Q: What does r2SCAN+U give for Ca3Fe6Sn2O16 (space group Pm, monoclinic)?
A: The elastic stiffness C46 is -8.4 GPa.

Task: estimate the r2SCAN+U result for VP2O6 (space group C2/c, monoclinic).
Answer: elastic stiffness C11 161 GPa, elastic stiffness C12 79.4 GPa, elastic stiffness C13 35.0 GPa, elastic stiffness C22 133 GPa, elastic stiffness C23 37.0 GPa and elastic stiffness C33 219 GPa